Simulation summary

According to r2SCAN on HSE06 geometries, W at the Hf position in hafnia [No. 29] (charge +1, spin 1/2, about C1 symmetry, nucleus: W with 7 O at 1.93 to 2.20 Å, part of the defect and with the most spin) (remark: transition-metal guests' couplings missed their lab check; the electron may be partly the host's own; the orbital term is left out, and may be large; the isotropic part lacks core polarization; in a test radical the isotropic part was over 25% off the all-electron value) has an axial ¹⁸³W hyperfine coupling b (A∥ = a + 2b) of -30.2 MHz.

According to binary-encounter-Bethe (BEB) theory on G0W0 levels//ωB97X-D3(BJ), gaseous AlMe(NH2)2 (name: diamido(methyl)aluminium) (remark: this method missed its lab check) has a peak total electron-impact ionization cross section of 12.0 Å².

According to HSE06, Au on Hf's site in HfZrO4 [Pc] (net spin 0 μB at charge -3 and 1 μB at charge -4) (remark: it has rearranged away from the named sites; one charge is never the lowest (negative U); from an extrapolated curve; such values missed their lab check) has a relaxation energy (charge -4, from the geometry of charge -3) of 1.54 eV and a Huang Rhys factor (charge -4, from the geometry of charge -3) of 72.

According to rev-vdW-DF2, the reaction Rh(acac)(cod)* + O* → Rh(CH3C(O)CHC(CH2)O)(cod)* + OH* on Rh(111) precovered with 7.6 O per nm² (1.57 nm² cell, acac: acetylacetonate, cod: 1,5-cyclooctadiene) (remark: the layer has a lower arrangement that the search missed; the layer rearranges into a higher form than its reference, and a lower one may exist; the search may have missed a lower arrangement of the layer) has a C-H distance in the transition state (breaking bond) of 1.33 Å, a H-O distance in the transition state (forming bond) of 1.28 Å, a magnitude of the transition state's imaginary frequency (rigid slab) of 1259 cm-1, a net Bader charge on the adsorbate in the transition state of -0.34 e and a zero-point correction to the forward barrier of -0.16 eV.

At the dielectric-dependent r2SCAN hybrid on r2SCAN geometries level, Ni interstitial at the P-core 30° Shockley partial dislocation in indium(III) phosphide [No. 216] (Burgers vector 1/6⟨112⟩, line along ⟨110⟩, glide plane (111), core structure: glide set, with its core atoms paired along the line, one defect per 16.7 Å of line) (remark: the same calculation in r2SCAN missed its lab check in Si; includes the potential of a charged line, which depends on the cell) shows a binding energy to the dislocation (positive if they attract, Fermi level at mid-gap, charge -1 at the core and +1 in the bulk) of 0.65 eV.

At the optB86b-vdW on r2SCAN geometries level, Nb at the Ta position in tantalum hemicarbide [No. 164] (rich limits set by the pure elements or spontaneous vacancies, ignoring other compounds) (remark: not checked against measurements) shows a solution energy (Ta-rich, Nb from bulk Nb) of 0.16 eV and a solution energy (C-rich, Nb from bulk Nb) of -0.83 eV.

At the HSE06 level, interstitially incorporated H close to where the HfO2/SiO2 stack meets a strained Si0.75Ge0.25(001) layer pseudomorphic to Si (3.7 Å into the Si0.75Ge0.25 from interface 1, the upper (001) face of Si0.75Ge0.25 against SiO2, bonded to 2 Si at charge +1, bonded to 1 Si at charge -1) (remark: one site in one model; this method missed its lab check) shows an isotropic Si-29 hyperfine coupling of the atom with the most spin (charge state 0) of -173.3 MHz.

At the rev-vdW-DF2 level, the band of the Si-N stretch of N bonded to two C and Si (mixed with the symmetric N-C stretch of CH3 bonded to N; one mode per cell) at the reacting site after the step SiMe3(NMe2) → SiMe3* + NMe2* on p(2×2) asymmetric-dimer phase of bare Si(100) (1.2 nm² cell) (remark: the product may have lower forms) shows a harmonic wavenumber of 647 cm-1.

According to PBEsol on HSE06 geometries, a Si dangling bond (backed by two N and one O) with added O (charge -1; 0.1 Å into the amorphous Si3N4 from the interface; nearest its centre are O at 0.8 Å, Si at 0.8 Å and O at 2.0 Å) in a stack of Si3N4 capped with SiO2 (remark: atoms' shifts narrowly missed their lab check; one small model of the interface; a lower structure may be missing) has an initial-state Si 2p binding-energy shift caused by the defect (one atom 0.8 Å from the defect's centre) of 0.09 eV, an initial-state O 1s binding-energy shift caused by the defect (one atom 2.0 Å from the defect's centre) of -0.16 eV, an initial-state N 1s binding-energy shift caused by the defect (one atom 2.1 Å from the defect's centre) of -0.21 eV, an initial-state N 1s binding-energy shift caused by the defect (one atom 2.2 Å from the defect's centre) of -0.08 eV, an initial-state Si 2p binding-energy shift caused by the defect (one atom 2.2 Å from the defect's centre) of -0.90 eV and an initial-state O 1s binding-energy shift caused by the defect (one atom 2.7 Å from the defect's centre) of -0.53 eV.

At the r2SCAN+rVV10//rev-vdW-DF2 level, the reaction 1/2 [ScBr3]2(g) + 5/4 Si2H6(g) → ScSi(s) + 3/2 SiBr2(g) + 15/4 H2(g) (remark: this method missed its lab check, putting depositions too far uphill) shows an electronic reaction energy of 3.63 eV, a reaction free energy with each gas at 1 bar (200 °C) of 1.50 eV, a reaction free energy with each gas at 1 bar (300 °C) of 1.11 eV and a reaction free energy with each gas at 1 bar (400 °C) of 0.71 eV.

According to ωB97M-V//r2SCAN+rVV10, the etch step *GaCl2 + HCl(g) → *GaCl2-Cl + H (on 1 P), where Cl is shared with Ga (HCl splitting its H-Cl bond; once the site has reacted with 2 HCl) on clean GaP(110) surface (1.25 nm² cell) (remark: not checked against measurements) has an adsorption energy before reaction (negative if bound) of -0.62 eV and a reaction energy (from the separated reactants to the product) of -0.99 eV.

At the r2SCAN with half a core hole level, an O atom (neighbours Ga at 1.89 Å (which has 4 O), In at 2.17 Å (6 O), In at 2.20 Å (6 O), In at 2.29 Å (5 O)) in amorphous mixed oxide of indium, gallium and zinc in the atomic proportions 3:1:1 (defect-free, quenched sample 6, 1 eV broadening, energy scale calibrated to ZnO's measured peak) (remark: such values missed their lab check; a learned potential made the glass) shows an onset of the O K-edge absorption (where the cross-section reaches 0.25 Mb) of 531.59 eV, a centroid of the O K-edge absorption (over 528 to 548 eV) of 538.99 eV, a peak energy of the O K-edge absorption (1st of 3 peaks) of 533.7 eV, a peak energy of the O K-edge absorption (2nd of 3 peaks) of 538.1 eV and a peak energy of the O K-edge absorption (3rd of 3 peaks) of 544.0 eV.

At the r2SCAN level, vacancy-assisted Au migration in iridium monosilicide [No. 62] (on Si's site, paired with a vacancy of Si, axes b < a < c) (remark: this method missed its lab check) shows an activation energy of diffusion at a fixed vacancy concentration of 0.46 eV.

According to r2SCAN, the polar Pca2₁ phase of Hf0.75Zr0.25O2 with 6.25 cat.% Mg and compensating vacancies on 3.12% of O sites (stress-free, one quasi-random Hf23Zr7Mg2O62 cell, single domain, axis 1 the long one and 3 along the polarization as counted from fluorite) (remark: not checked against measurements) has a piezoelectric constant e33 of -0.75 C/m², a piezoelectric constant e31 of -1.04 C/m², a piezoelectric constant e32 of -1.09 C/m², a piezoelectric constant e15 of -0.07 C/m² and a piezoelectric constant e24 of 0.63 C/m².

According to TASK on r2SCAN geometries, ZnTe (F-43m) with Cu on 6.25% of the Zn sites (1.1×10²¹ cm⁻³) (periodic array of neutral dopants, at the undoped r2SCAN+rVV10 lattice, no spin-orbit coupling) (remark: not checked against measurements) has a shift on doping of the lowest level into which the valence band edge splits of -0.604 eV, a spectral weight of the lowest level into which the valence band edge splits of 12 %, a shift on doping of the second-lowest level into which the valence band edge splits of 0.253 eV and a spectral weight of the second-lowest level into which the valence band edge splits of 85 %.

According to HSE06, B on Si's site next to Zr on Si's site in α-quartz SiO2 [P3221] (charge 0, spin 1/2, about C1 symmetry, nucleus: Si with 4 O at 1.60 to 1.62 Å, 3.32 Å from the atom with the most spin) has a net spin on the atom (in its Voronoi cell) of 0.000 electrons.